Relaxed structures from a DFT study of interstitial H near the interface of HfO2 on Ga-terminated GaAs(001)

They can include metastable forms and reference structures, such as a clean host or a free molecule. Learned potentials proposed many of the starting structures, and made any amorphous part.

A periodic cell (As40Ga48H3Hf38O87, charge -1), relaxed in r2SCAN:
216
Lattice="11.3358 0 0 0 11.3358 0 0.2078 -0.655 27.7449" pbc="T T T"
Ga 8.289 0.379 0.213
Ga 5.504 8.33 0.23
Ga 3.361 10.885 0.221
Ga 5.905 2.694 0.443
Ga 11.071 3.053 0.386
Ga 2.518 5.537 0.466
Ga 0.342 8.093 0.616
Ga 8.76 5.651 0.813
As 7.197 9.792 1.424
As 4.377 1.272 1.684
As 9.932 1.367 1.743
As 4.218 6.882 1.75
As 1.662 9.803 1.726
As 1.35 4.064 1.906
As 7.181 4.176 1.899
As 10.035 7.171 2.136
Ga 2.933 2.647 3.141
Ga 5.885 11.095 3.114
Ga 0.152 11.238 3.069
Ga 5.699 5.564 3.216
Ga 2.899 8.346 3.237
Ga 8.587 2.741 3.277
Ga 0.066 5.594 3.336
Ga 8.243 8.846 3.489
H 7.195 9.815 4.335
As 1.508 1.283 4.581
As 7.175 1.284 4.605
As 4.306 4.111 4.598
As 7.146 6.933 4.62
As 4.351 9.787 4.574
As 10.129 9.895 4.617
As 10.005 4.127 4.7
As 1.547 6.953 4.713
Ga 8.64 -0.084 6.017
Ga 0.11 2.693 6.038
Ga 5.766 2.718 6
Ga 0.115 8.408 6.044
Ga 5.763 8.387 6.008
Ga 2.92 11.187 5.995
Ga 2.961 5.537 6.08
Ga 8.557 5.539 6.054
As 4.349 1.289 7.399
As 1.521 4.112 7.444
As 9.989 6.991 7.425
As 7.187 9.82 7.406
As 10.026 1.32 7.493
As 7.156 4.127 7.494
As 4.361 6.984 7.487
As 1.514 9.81 7.493
Ga 5.772 -0.108 8.825
Ga 2.973 2.715 8.827
Ga 0.076 5.546 8.803
Ga 8.565 8.405 8.83
Ga 0.086 -0.105 8.912
Ga 8.61 2.724 8.909
Ga 5.759 5.577 8.913
Ga 2.928 8.379 8.908
As 1.579 1.329 10.262
As 7.166 1.286 10.295
As 4.334 4.132 10.298
As 10.029 4.184 10.3
As 1.487 6.897 10.257
As 7.186 7.022 10.31
As 4.375 9.834 10.285
As 9.933 9.805 10.279
Ga 0.213 2.792 11.639
Ga 11.343 8.308 11.579
Ga 2.974 -0.073 11.703
Ga 5.773 2.729 11.695
Ga 2.888 5.505 11.741
Ga 8.611 5.617 11.712
Ga 5.772 8.447 11.743
Ga 8.481 -0.181 11.775
As 10.094 1.339 12.893
As 1.501 9.692 12.862
As 7.177 4.218 13.121
As 4.334 6.988 13.051
As 4.381 1.373 13.179
As 9.961 7.015 13.185
As 1.513 4.11 13.274
As 7.054 9.789 13.35
Ga 11.161 10.873 14.064
Ga 8.608 2.631 14.243
Ga 2.786 8.292 14.388
Ga 5.583 5.496 14.491
Ga 0.27 5.839 14.516
Ga 6.011 0.322 14.681
Ga 3.269 2.992 14.651
Ga 8.685 8.498 14.711
O 7.6 1.26 14.908
O 9.806 9.954 14.957
O 1.65 6.972 15.089
O 4.301 4.393 15.321
H 3.36 9.26 15.448
O 0.566 -0.136 15.731
O 9.043 2.974 16.042
O 3.127 2.032 16.179
O 5.942 6.101 16.203
O 11.091 5.445 16.279
O 8.215 7.811 16.397
O 5.826 0.835 16.481
O 10.904 8.116 16.503
O 5.49 9.124 16.849
Hf 1.655 0.92 17.02
Hf 7.83 1.456 17.015
Hf 10.478 10.182 16.956
O 0.768 2.77 17.125
O 3.321 -0.22 17.176
O 8.754 -0.198 17.21
Hf 1.417 7.013 17.151
O 3.484 7.265 17.195
Hf 10.404 3.823 17.286
Hf 4.233 5.251 17.274
Hf 6.389 7.582 17.527
O 2.202 5.134 17.632
O 1.686 8.988 17.786
Hf 9.723 7.33 17.904
Hf 3.784 9.324 17.899
Hf 4.553 1.381 17.957
O 11.367 0.291 18.183
O 4.077 3.468 18.279
O 9.255 5.311 18.311
O 6.548 1.974 18.631
O 9.165 2.334 18.56
O 5.349 6.047 18.733
O 10.299 9.16 18.751
Hf 1.985 3.545 18.862
O 0.205 6.932 18.873
O 7.911 7.808 18.928
O 2.478 1.519 18.959
O 4.92 -0.161 19.192
O 11.261 3.845 19.194
O 5.036 8.441 19.365
Hf 0.88 8.961 19.673
Hf 10.59 1.139 19.849
O 2.719 10.062 20.031
O 2.537 7.327 20.06
Hf 9.621 4.704 20.198
Hf 7.654 2.124 20.3
O 8.826 0.451 20.426
O 2.287 4.596 20.571
Hf 4.514 6.741 20.552
O 0.216 10.744 20.661
O 7.712 4.119 20.838
Hf 4.878 9.98 20.807
Hf 7.922 8.04 20.875
O 0.8 1.881 21.047
Hf 2.299 0.428 21.136
O 9.725 2.745 21.087
O 9.271 6.535 21.104
O 5.038 4.744 21.31
O 6.772 9.69 21.312
O 6.436 6.8 21.364
O 11.155 5.081 21.542
Hf 1.445 6.387 21.499
O 0.453 8.179 21.525
O 9.25 9.395 21.636
O 3.485 2.18 21.693
O 6.729 1.16 21.801
O 4.371 8.343 21.963
O 4.146 -0.073 22.136
Hf 3.398 4.058 22.235
Hf 8.076 -0.375 22.28
Hf 6.68 4.949 22.449
O 3.226 6.213 22.435
Hf 11.258 3.121 22.459
Hf 11.071 9.861 22.635
O 1.621 10.749 22.747
Hf 10.041 6.309 23.102
O 9.902 0.192 23.159
O 1.634 3.892 23.22
O 7.977 6.273 23.335
Hf 4.718 1.466 23.386
O 0.691 6.43 23.531
O 6.365 3.051 23.562
O 9.911 4.241 23.555
O 10.117 8.325 23.738
Hf 4.144 7.644 23.861
O 0.353 1.96 24.016
O 5.559 5.641 24.051
O 7.642 10.283 24.087
O 3.913 3.413 24.191
O 4.345 9.783 24.41
O 2.989 1.114 24.489
O 6.027 8.004 24.571
O 2.293 8.306 24.552
Hf 2.412 10.395 24.709
O 5.885 0.721 24.842
O 11.509 10.234 24.778
Hf 1.923 2.924 25.085
Hf 10.56 0.719 25.155
O 3.338 6.137 25.239
O 9.144 2.168 25.31
Hf 7.129 2.361 25.342
O 9.635 6.285 25.279
Hf 7.396 6.538 25.295
Hf 6.147 9.867 25.297
Hf 1.389 6.573 25.438
O 7.753 4.398 25.499
Hf 9.847 4.259 25.596
O 0.61 4.57 25.573
Hf 9.908 8.797 25.64
Hf 4.747 4.708 25.698
O 7.998 8.351 26.101
O 0.517 1.801 26.455
O 9.573 10.686 26.454
O 5.722 3.079 26.64
O 11.417 7.908 26.57
O 2.482 10.661 26.616
O 3.088 3.876 26.65
O 5.856 6.238 26.692
O 5.042 9.259 27.139
O 7.311 0.964 27.185
H 8.298 5.888 27.442
O 1.752 6.282 27.526
O 10.055 3.746 27.592

A periodic cell (As40Ga48H3Hf38O87, net moment 1 μB), relaxed in r2SCAN:
216
Lattice="11.3358 0 0 0 11.3358 0 0.2078 -0.655 27.7449" pbc="T T T"
Ga 8.314 0.378 0.224
Ga 5.518 8.324 0.239
Ga 3.364 10.869 0.188
Ga 5.919 2.707 0.427
Ga 11.061 3.064 0.37
Ga 2.513 5.538 0.437
Ga 0.387 8.164 0.567
Ga 8.682 5.593 0.764
As 7.22 9.804 1.51
As 4.329 1.317 1.628
As 9.936 1.389 1.748
As 4.197 6.859 1.721
As 1.65 9.844 1.74
As 1.342 4.078 1.895
As 7.156 4.166 1.939
As 10.118 7.046 2.012
Ga 5.852 -0.07 3.007
Ga 0.114 11.262 3.089
Ga 2.913 2.675 3.159
Ga 5.694 5.61 3.231
Ga 2.839 8.3 3.189
Ga 8.581 8.533 3.179
Ga 8.595 2.737 3.29
Ga 0.093 5.554 3.395
H 5.494 8.682 3.477
As 4.553 9.622 4.37
As 1.504 1.28 4.588
As 7.163 1.285 4.612
As 4.311 4.129 4.603
As 7.191 7.011 4.598
As 10.044 9.883 4.592
As 9.991 4.123 4.725
As 1.523 6.975 4.74
Ga 8.611 -0.085 6.036
Ga 5.753 2.724 6.022
Ga 2.922 11.183 6.01
Ga 0.112 2.691 6.054
Ga 2.952 5.54 6.088
Ga 8.558 5.571 6.054
Ga 0.07 8.432 6.063
Ga 5.805 8.367 6.097
As 4.342 1.296 7.415
As 9.982 6.995 7.447
As 10.019 1.31 7.487
As 1.517 4.116 7.454
As 7.154 4.144 7.485
As 4.352 6.979 7.501
As 1.497 9.816 7.498
As 7.187 9.839 7.453
Ga 2.967 2.725 8.846
Ga 0.075 5.548 8.82
Ga 0.073 -0.109 8.931
Ga 5.756 -0.086 8.859
Ga 8.599 2.727 8.905
Ga 5.759 5.571 8.932
Ga 2.914 8.39 8.92
Ga 8.568 8.404 8.864
As 1.571 1.33 10.264
As 7.168 1.295 10.309
As 4.332 4.135 10.316
As 10.021 4.18 10.298
As 1.488 6.898 10.266
As 7.173 7.026 10.322
As 4.368 9.835 10.296
As 9.925 9.809 10.304
Ga 0.203 2.789 11.644
Ga 11.342 8.308 11.592
Ga 2.97 -0.067 11.712
Ga 5.769 2.728 11.714
Ga 8.602 5.614 11.712
Ga 8.474 -0.176 11.8
Ga 2.889 5.513 11.757
Ga 5.766 8.453 11.765
As 10.091 1.339 12.906
As 1.502 9.697 12.862
As 7.171 4.222 13.123
As 4.328 6.997 13.072
As 4.382 1.363 13.191
As 9.954 7.008 13.18
As 1.514 4.101 13.268
As 7.052 9.792 13.369
Ga 11.173 10.879 14.075
Ga 8.598 2.634 14.244
Ga 2.769 8.297 14.402
Ga 5.572 5.486 14.494
Ga 0.264 5.822 14.497
Ga 5.996 0.309 14.721
Ga 3.26 2.977 14.658
Ga 8.695 8.495 14.715
O 7.571 1.279 14.911
O 9.82 9.948 14.955
O 1.621 6.98 15.071
O 4.286 4.385 15.322
H 3.317 9.276 15.472
O 0.594 -0.154 15.739
O 9.052 2.971 16.035
O 3.13 1.998 16.173
O 5.932 6.086 16.205
O 11.113 5.418 16.264
O 8.202 7.803 16.392
O 5.843 0.792 16.529
O 10.866 8.088 16.502
O 5.459 9.097 16.83
Hf 1.684 0.891 17.042
Hf 7.847 1.455 17.013
Hf 10.492 10.169 16.957
O 0.77 2.738 17.145
Hf 1.366 6.976 17.135
O 8.776 -0.202 17.203
O 3.435 7.242 17.157
O 3.36 -0.238 17.275
Hf 10.412 3.807 17.285
Hf 4.222 5.244 17.273
Hf 6.395 7.579 17.508
O 2.191 5.118 17.624
O 1.637 8.97 17.759
Hf 9.699 7.331 17.924
Hf 3.731 9.235 17.861
Hf 4.579 1.407 18.004
O 11.386 0.263 18.192
O 4.075 3.475 18.285
O 9.245 5.305 18.298
O 6.587 2.045 18.604
O 9.199 2.318 18.55
O 5.323 6.087 18.725
O 10.29 9.154 18.758
Hf 1.971 3.54 18.863
O 0.185 6.917 18.878
O 7.891 7.826 18.93
O 2.476 1.527 18.978
O 11.263 3.869 19.192
O 4.95 0.075 19.414
O 5.008 8.495 19.354
Hf 0.872 8.965 19.667
Hf 10.588 1.125 19.842
O 2.535 7.335 20.043
O 2.727 10.066 20.007
Hf 9.62 4.712 20.187
Hf 7.655 2.127 20.302
O 8.818 0.449 20.424
O 2.28 4.596 20.572
Hf 4.509 6.764 20.555
O 0.217 10.737 20.659
O 7.712 4.124 20.837
Hf 4.876 10.008 20.815
Hf 7.92 8.059 20.876
O 0.8 1.877 21.041
Hf 2.321 0.44 21.109
O 9.724 2.748 21.073
O 9.266 6.546 21.092
O 5.034 4.762 21.299
O 6.766 9.697 21.336
O 6.434 6.815 21.358
O 11.15 5.088 21.536
Hf 1.444 6.39 21.484
O 0.449 8.178 21.518
O 9.25 9.407 21.635
O 3.504 2.178 21.695
O 6.745 1.18 21.827
O 4.368 8.35 21.971
O 4.125 -0.093 22.194
Hf 3.398 4.063 22.223
Hf 8.079 -0.364 22.287
Hf 11.26 3.124 22.441
Hf 6.678 4.963 22.431
O 3.223 6.218 22.426
Hf 11.076 9.868 22.623
O 1.616 10.768 22.737
O 9.912 0.208 23.146
Hf 10.039 6.318 23.083
O 1.636 3.893 23.211
O 7.979 6.275 23.329
Hf 4.716 1.467 23.385
O 9.906 4.248 23.537
O 0.687 6.428 23.52
O 6.368 3.076 23.568
O 10.113 8.325 23.729
Hf 4.158 7.648 23.858
O 0.346 1.979 24.017
O 5.561 5.657 24.048
O 7.689 10.287 24.111
O 3.913 3.423 24.186
O 4.357 9.772 24.449
O 2.991 1.122 24.506
O 2.293 8.307 24.525
O 6.053 8.016 24.552
Hf 2.424 10.397 24.679
O 5.903 0.723 24.835
O 11.504 10.237 24.767
Hf 10.562 0.721 25.139
Hf 1.926 2.928 25.071
O 3.339 6.139 25.238
O 9.142 2.168 25.298
Hf 7.133 2.371 25.322
O 9.628 6.291 25.284
Hf 7.4 6.543 25.286
Hf 6.179 9.866 25.299
Hf 1.391 6.583 25.41
O 7.762 4.409 25.513
Hf 9.859 4.259 25.564
O 0.612 4.58 25.571
Hf 9.895 8.809 25.623
Hf 4.749 4.711 25.684
O 7.988 8.361 26.125
O 0.514 1.807 26.454
O 11.418 7.928 26.547
O 9.586 10.691 26.465
O 5.733 3.084 26.637
O 3.09 3.871 26.642
O 2.467 10.629 26.604
O 5.856 6.252 26.687
O 7.313 0.945 27.205
O 5.085 9.273 27.172
H 8.228 5.927 27.491
O 1.754 6.301 27.516
O 10.029 3.742 27.575

A periodic cell (As40Ga48H3Hf38O87, net moment 1 μB), relaxed in r2SCAN:
216
Lattice="11.3358 0 0 0 11.3358 0 0.2078 -0.655 27.7449" pbc="T T T"
Ga 8.345 0.352 0.206
Ga 5.571 8.278 0.22
Ga 3.397 10.844 0.214
Ga 5.93 2.678 0.44
Ga 11.07 3.042 0.37
Ga 2.538 5.551 0.461
Ga 0.413 8.155 0.576
Ga 8.71 5.572 0.768
As 7.613 9.439 1.169
As 4.303 1.333 1.656
As 9.929 1.374 1.762
As 4.23 6.907 1.761
As 1.67 9.835 1.758
As 1.351 4.072 1.894
As 7.158 4.164 1.936
As 10.179 6.988 2.018
H 6.514 10.369 2.282
Ga 0.125 11.255 3.096
Ga 2.901 2.687 3.168
Ga 5.698 5.606 3.235
Ga 8.656 8.459 3.181
Ga 5.617 0.023 3.277
Ga 8.577 2.736 3.299
Ga 2.902 8.36 3.252
Ga 0.127 5.524 3.414
As 1.484 1.3 4.604
As 4.302 4.144 4.614
As 7.155 7.052 4.586
As 10.032 9.894 4.593
As 7.146 1.332 4.677
As 9.968 4.138 4.733
As 1.536 6.988 4.738
As 4.285 9.824 4.655
Ga 5.745 8.436 6.042
Ga 2.864 -0.119 6.07
Ga 8.594 -0.077 6.055
Ga 0.086 2.709 6.067
Ga 5.743 2.771 6.064
Ga 2.947 5.559 6.101
Ga 8.528 5.607 6.06
Ga 0.067 8.439 6.055
As 4.326 1.318 7.431
As 9.975 7.012 7.445
As 7.167 9.837 7.446
As 10.006 1.318 7.499
As 1.506 4.129 7.458
As 7.145 4.183 7.513
As 4.358 7.003 7.491
As 1.463 9.824 7.525
Ga 0.066 5.559 8.82
Ga 5.748 -0.079 8.857
Ga 2.952 2.74 8.857
Ga 8.59 2.743 8.912
Ga 5.747 5.606 8.945
Ga 2.912 8.399 8.917
Ga 8.555 8.416 8.86
Ga 11.389 -0.096 8.951
As 1.56 1.342 10.274
As 7.157 1.305 10.308
As 4.322 4.152 10.316
As 10.015 4.192 10.302
As 1.481 6.909 10.264
As 7.169 7.045 10.333
As 4.361 9.847 10.297
As 9.91 9.817 10.31
Ga 0.196 2.801 11.649
Ga 11.335 8.316 11.591
Ga 2.964 -0.057 11.713
Ga 5.76 2.74 11.71
Ga 8.597 5.625 11.714
Ga 8.464 -0.165 11.803
Ga 2.879 5.522 11.759
Ga 5.759 8.468 11.769
As 10.085 1.347 12.906
As 1.498 9.704 12.861
As 7.166 4.229 13.12
As 4.323 7.005 13.07
As 4.378 1.371 13.189
As 9.952 7.015 13.181
As 1.509 4.108 13.272
As 7.047 9.801 13.372
Ga 11.17 10.886 14.073
Ga 8.595 2.644 14.242
Ga 2.765 8.304 14.401
Ga 5.57 5.493 14.489
Ga 0.261 5.828 14.498
Ga 5.994 0.317 14.718
Ga 3.258 2.982 14.656
Ga 8.693 8.5 14.713
O 7.566 1.29 14.907
O 9.821 9.95 14.952
O 1.623 6.981 15.069
O 4.287 4.388 15.317
H 3.313 9.279 15.474
O 0.596 -0.154 15.735
O 9.055 2.974 16.032
O 3.137 1.997 16.169
O 5.937 6.086 16.201
O 11.117 5.421 16.266
O 8.207 7.803 16.389
O 5.848 0.787 16.527
O 10.873 8.087 16.498
O 5.465 9.094 16.825
Hf 1.691 0.888 17.036
Hf 7.852 1.454 17.007
Hf 10.498 10.166 16.954
O 0.778 2.735 17.139
Hf 1.375 6.972 17.132
O 8.782 -0.202 17.197
O 3.444 7.238 17.152
O 3.367 -0.241 17.269
Hf 10.42 3.802 17.281
Hf 4.229 5.24 17.269
Hf 6.401 7.577 17.506
O 2.198 5.114 17.621
O 1.645 8.965 17.756
Hf 9.708 7.325 17.918
Hf 3.739 9.232 17.857
Hf 4.585 1.402 18.001
O 11.396 0.257 18.189
O 4.084 3.471 18.282
O 9.256 5.299 18.296
O 9.21 2.316 18.545
O 6.595 2.039 18.598
O 5.333 6.079 18.721
O 10.298 9.149 18.754
Hf 1.982 3.534 18.859
O 0.193 6.913 18.874
O 7.901 7.815 18.927
O 2.482 1.523 18.973
O 11.275 3.859 19.19
O 5.018 8.487 19.346
O 4.954 0.069 19.41
Hf 0.88 8.956 19.662
Hf 10.605 1.123 19.837
O 2.545 7.32 20.036
O 2.738 10.054 20.004
Hf 9.633 4.704 20.183
Hf 7.671 2.119 20.291
O 8.838 0.441 20.409
Hf 4.519 6.755 20.548
O 2.289 4.579 20.575
O 0.232 10.729 20.658
O 7.725 4.115 20.828
Hf 4.888 9.999 20.809
Hf 7.934 8.044 20.873
O 0.814 1.866 21.045
Hf 2.331 0.425 21.113
O 9.738 2.74 21.072
O 9.286 6.537 21.084
O 5.041 4.747 21.291
O 6.782 9.688 21.313
O 6.444 6.801 21.35
O 11.164 5.078 21.535
Hf 1.458 6.379 21.481
O 0.466 8.168 21.515
O 9.266 9.392 21.629
O 3.508 2.164 21.704
O 6.766 1.172 21.812
O 4.378 8.342 21.963
O 4.14 -0.107 22.194
Hf 3.41 4.049 22.226
Hf 8.094 -0.372 22.265
Hf 11.276 3.117 22.439
Hf 6.685 4.947 22.417
O 3.237 6.207 22.419
Hf 11.093 9.856 22.62
O 1.632 10.754 22.739
O 9.926 0.192 23.144
Hf 10.056 6.307 23.08
O 1.648 3.889 23.218
O 7.992 6.261 23.307
Hf 4.714 1.447 23.397
O 9.923 4.237 23.54
O 0.701 6.415 23.521
O 6.367 3.052 23.569
O 10.133 8.316 23.726
Hf 4.157 7.638 23.849
O 0.359 1.976 24.018
O 5.579 5.632 24.039
O 7.665 10.299 24.08
O 3.917 3.404 24.194
O 2.991 1.108 24.517
O 6.045 7.996 24.541
O 2.299 8.293 24.528
O 4.363 9.756 24.457
Hf 2.433 10.383 24.696
O 0.187 10.222 24.77
O 5.898 0.711 24.851
Hf 10.573 0.711 25.127
Hf 1.932 2.923 25.082
O 3.357 6.12 25.224
O 9.148 2.152 25.299
Hf 7.138 2.349 25.317
O 9.632 6.283 25.274
Hf 7.402 6.527 25.252
Hf 6.195 9.847 25.295
Hf 1.412 6.565 25.413
O 7.767 4.393 25.495
Hf 9.858 4.251 25.566
O 0.621 4.568 25.583
Hf 9.924 8.791 25.622
Hf 4.766 4.686 25.681
O 7.99 8.367 26.038
O 9.599 10.683 26.437
O 0.53 1.786 26.457
O 5.752 3.058 26.645
O 11.438 7.903 26.552
O 2.508 10.6 26.619
O 3.112 3.877 26.663
O 5.872 6.217 26.673
O 7.312 0.899 27.224
O 5.133 9.257 27.212
H 8.278 5.892 27.47
O 1.795 6.307 27.518
O 10.035 3.709 27.568

A periodic cell (As40Ga48H3Hf38O87, net moment 1 μB), relaxed in r2SCAN:
216
Lattice="11.3358 0 0 0 11.3358 0 0.2078 -0.655 27.7449" pbc="T T T"
Ga 8.307 0.374 0.223
Ga 5.528 8.313 0.237
Ga 3.371 10.861 0.192
Ga 5.917 2.681 0.424
Ga 11.068 3.059 0.372
Ga 2.513 5.546 0.437
Ga 0.412 8.169 0.564
Ga 8.688 5.588 0.767
As 7.218 9.81 1.512
As 4.352 1.281 1.651
As 9.95 1.372 1.742
As 4.199 6.862 1.721
As 1.686 9.825 1.756
As 1.359 4.068 1.891
As 7.181 4.127 1.928
As 10.155 7.028 1.998
Ga 8.684 8.589 3.112
Ga 5.811 11.176 3.078
Ga 0.146 11.26 3.082
Ga 2.925 2.656 3.153
Ga 5.66 5.521 3.174
Ga 2.928 8.339 3.242
Ga 8.61 2.707 3.296
Ga 0.12 5.544 3.4
H 6.044 8.172 3.444
As 6.973 7.253 4.351
As 1.495 1.301 4.593
As 7.162 1.26 4.609
As 4.31 4.104 4.617
As 4.339 9.838 4.587
As 10.081 9.898 4.602
As 9.98 4.135 4.72
As 1.551 6.979 4.728
Ga 2.904 -0.116 6.012
Ga 8.617 -0.085 6.039
Ga 5.766 2.705 6.027
Ga 0.102 2.707 6.054
Ga 2.957 5.543 6.09
Ga 8.531 5.584 6.052
Ga 0.094 8.423 6.059
Ga 5.712 8.47 6.088
As 4.341 1.297 7.423
As 9.986 7 7.438
As 10.023 1.312 7.488
As 1.519 4.12 7.455
As 7.155 4.134 7.491
As 4.366 6.978 7.497
As 1.51 9.82 7.493
As 7.194 9.835 7.453
Ga 2.969 2.727 8.848
Ga 0.078 5.551 8.818
Ga 0.083 -0.109 8.926
Ga 5.764 -0.09 8.861
Ga 8.604 2.72 8.913
Ga 5.768 5.567 8.932
Ga 2.925 8.387 8.916
Ga 8.576 8.4 8.862
As 1.575 1.33 10.266
As 7.171 1.29 10.315
As 4.335 4.136 10.315
As 10.026 4.18 10.297
As 1.494 6.901 10.265
As 7.18 7.024 10.322
As 4.375 9.832 10.297
As 9.934 9.81 10.298
Ga 0.207 2.789 11.644
Ga 11.347 8.309 11.59
Ga 2.975 -0.069 11.712
Ga 5.772 2.727 11.714
Ga 8.607 5.613 11.713
Ga 8.481 -0.181 11.801
Ga 2.894 5.512 11.757
Ga 5.773 8.45 11.766
As 10.096 1.338 12.907
As 1.506 9.697 12.863
As 7.175 4.22 13.123
As 4.333 6.996 13.073
As 4.386 1.361 13.192
As 9.96 7.008 13.179
As 1.519 4.1 13.267
As 7.059 9.788 13.371
Ga 11.178 10.879 14.076
Ga 8.601 2.632 14.245
Ga 2.772 8.296 14.403
Ga 5.576 5.483 14.495
Ga 0.268 5.819 14.496
Ga 6.001 0.306 14.722
Ga 3.264 2.974 14.658
Ga 8.702 8.491 14.717
O 7.575 1.276 14.912
O 9.827 9.944 14.955
O 1.624 6.978 15.071
O 4.29 4.381 15.323
H 3.318 9.273 15.475
O 0.6 -0.157 15.74
O 9.056 2.969 16.035
O 3.135 1.993 16.173
O 5.936 6.081 16.206
O 11.12 5.413 16.263
O 8.207 7.799 16.393
O 5.849 0.786 16.531
O 10.868 8.082 16.504
O 5.462 9.091 16.828
Hf 1.69 0.886 17.044
Hf 7.853 1.451 17.013
Hf 10.499 10.164 16.958
O 0.775 2.733 17.147
Hf 1.369 6.97 17.135
O 8.783 -0.206 17.203
O 3.438 7.237 17.155
O 3.368 -0.242 17.28
Hf 10.418 3.803 17.285
Hf 4.226 5.239 17.274
Hf 6.4 7.575 17.507
O 2.195 5.113 17.625
O 1.639 8.966 17.758
Hf 9.703 7.328 17.927
Hf 3.734 9.228 17.859
Hf 4.585 1.404 18.006
O 11.394 0.257 18.194
O 4.08 3.471 18.286
O 9.25 5.301 18.298
O 9.206 2.313 18.55
O 6.594 2.043 18.603
O 5.327 6.085 18.725
O 10.295 9.151 18.759
Hf 1.975 3.535 18.864
O 0.189 6.913 18.88
O 7.895 7.823 18.931
O 2.481 1.524 18.979
O 11.268 3.867 19.192
O 4.955 0.082 19.424
O 5.012 8.495 19.353
Hf 0.877 8.963 19.667
Hf 10.592 1.12 19.843
O 2.539 7.332 20.04
O 2.732 10.063 20.007
Hf 9.624 4.708 20.187
Hf 7.659 2.122 20.304
O 8.822 0.444 20.425
O 2.284 4.592 20.571
Hf 4.513 6.762 20.555
O 0.221 10.732 20.661
O 7.716 4.12 20.837
Hf 4.88 10.006 20.815
Hf 7.924 8.056 20.878
O 0.804 1.873 21.041
Hf 2.327 0.437 21.11
O 9.728 2.743 21.072
O 9.27 6.542 21.092
O 5.038 4.759 21.298
O 6.77 9.695 21.337
O 6.439 6.812 21.358
O 11.153 5.083 21.536
Hf 1.447 6.386 21.481
O 0.455 8.176 21.518
O 9.254 9.403 21.638
O 3.508 2.175 21.695
O 6.752 1.177 21.831
O 4.373 8.347 21.972
O 4.128 -0.098 22.197
Hf 3.402 4.06 22.223
Hf 8.084 -0.368 22.29
Hf 11.263 3.119 22.442
Hf 6.682 4.959 22.43
O 3.226 6.216 22.423
Hf 11.081 9.864 22.625
O 1.62 10.765 22.738
O 9.917 0.204 23.148
Hf 10.043 6.313 23.083
O 1.639 3.888 23.21
O 7.983 6.27 23.33
Hf 4.72 1.464 23.385
O 9.909 4.243 23.537
O 0.691 6.423 23.516
O 6.37 3.075 23.571
O 10.12 8.32 23.732
Hf 4.164 7.644 23.858
O 0.349 1.976 24.019
O 5.565 5.654 24.046
O 7.697 10.278 24.115
O 3.915 3.419 24.186
O 2.995 1.119 24.508
O 2.297 8.304 24.522
O 4.362 9.766 24.452
O 6.059 8.012 24.554
Hf 2.429 10.395 24.681
O 5.908 0.717 24.831
O 11.509 10.234 24.769
Hf 10.565 0.716 25.141
Hf 1.929 2.926 25.072
O 3.343 6.133 25.232
O 9.146 2.165 25.299
Hf 7.137 2.366 25.325
O 9.632 6.286 25.287
Hf 7.404 6.538 25.286
Hf 6.184 9.863 25.302
Hf 1.396 6.583 25.405
O 7.766 4.405 25.518
Hf 9.865 4.254 25.565
O 0.616 4.576 25.569
Hf 9.898 8.806 25.626
Hf 4.753 4.704 25.683
O 7.994 8.352 26.133
O 0.519 1.803 26.455
O 11.425 7.932 26.549
O 9.588 10.686 26.469
O 5.734 3.074 26.642
O 3.095 3.872 26.645
O 2.477 10.623 26.606
O 5.859 6.242 26.686
O 7.313 0.935 27.19
O 5.094 9.263 27.174
H 8.223 5.925 27.505
O 1.759 6.299 27.502
O 10.035 3.738 27.576
